DFT results

1. a free-standing (101) film of 5 cation layers cut from tetragonal (P42/nmc) ZrO2, indexed on a 3.6 × 3.6 × 5.2 Å cell, with 2 × (O replaced by NH) on each face per 45 Å² cell: r2SCAN+rVV10 (remark: not checked against measurements) relative change in interlayer spacing from the bulk value for cation layers 1 and 2 (layer 1 at the surface, mean of the two faces) -1.4 %, relative change in interlayer spacing from the bulk value for cation layers 2 and 3 (layer 1 at the surface, mean of the two faces) -0.3 %
2. a free-standing (-101) film of 8 cation layers cut from monoclinic (P21/c) HfO2, with 1 HF taken up on each face per 35 Å² cell: r2SCAN+rVV10 (remark: not checked against measurements) relative change in interlayer spacing from the bulk value for cation layers 1 and 2 (layer 1 at the surface, mean of the two faces) -5.7 %, relative change in interlayer spacing from the bulk value for cation layers 2 and 3 (layer 1 at the surface, mean of the two faces) 3.6 %, relative change in interlayer spacing from the bulk value for cation layers 3 and 4 (layer 1 at the surface, mean of the two faces) 0.4 %, relative change in interlayer spacing from the bulk value for cation layers 4 and 5 (layer 1 at the surface, mean of the two faces) 0.0 %
3. freestanding Hf0.5Zr0.5O2 membrane with (001) faces and 4 cation layers, derived from the polar oIII polymorph (Pca2_1), polar axis [001], Hf planes alternating with Zr planes, adsorbed F⁻ (positive face) and F on O sites (negative face), each at a coverage of 1 per 26 Å²: r2SCAN+rVV10 (remark: not checked against measurements) interlayer relaxation between cation layers 1 and 2 relative to the bulk (numbered from the positive polar surface) -5.7 %, interlayer relaxation between cation layers 2 and 3 relative to the bulk (numbered from the positive polar surface) -0.1 %, interlayer relaxation between cation layers 3 and 4 relative to the bulk (numbered from the positive polar surface) -1.5 %